{"compound": "intermetallic YZrAl6", "space_group": "#187", "method": "GGA-PBEsol", "frequency of the lowest Γ-point optical mode (negative values denote imaginary frequencies) [cm⁻¹]": 127.5, "phonon-limited basal-plane resistivity at 300 K [micro-ohm cm]": 143.7, "300 K lattice-scattering resistivity along c [micro-ohm cm]": 35.38, "λ_ep": 0.271, "electronic mean free path at T = 300 K [nm]": 11.53}
{"compound": "intermetallic Sc3Cu2Zn", "space_group": "#123", "method": "r2SCAN+D3(BJ)-ATM", "formation enthalpy [eV atom⁻¹]": -0.34}
{"compound": "Cs2RbCl3", "space_group": "P-3m1", "method": "GGA-PBEsol", "remark": "without LO-TO splitting", "ω_max(Γ) [cm⁻¹]": 145}
{"compound": "stishovite (SiO2)", "space_group": "P42/mnm", "system": "-2% uniaxial strain along [100]", "method": "mBEEF", "energy relative to the unstrained structure [meV atom⁻¹]": 3.687, "uniaxial stress (tension positive) [GPa]": -7.152}
{"compound": "rhombohedral perovskite BiAlO3", "system": "+1.6% biaxial strain in the (11-20) plane", "measured": "unstrained BiAlO3 (rhombohedral, R3c): static permittivity = 94.2 (ceramic, 298 K)", "method": "GGA-PBEsol", "ε_s": 48.2}
{"compound": "TiTaNbRu3", "space_group": "P4mm", "method": "r²SCAN", "ρ_0λ along c [10⁻¹⁶ Ω m²]": 9.094}
{"compound": "Ag2Au2SnPbO4", "space_group": "#5", "system": "-1% biaxial strain in the (001) plane", "method": "r²SCAN", "remark": "without LO-TO splitting", "ω_max(Γ) [cm⁻¹]": 554}
{"compound": "lanthanum scandium aluminum nitride LaSc2Al3N6", "space_group": "#156", "method": "TASK", "near-Fermi-level density of states (DOS, window half-width ≈ 0.4 eV) [states/eV per atom]": 0.111}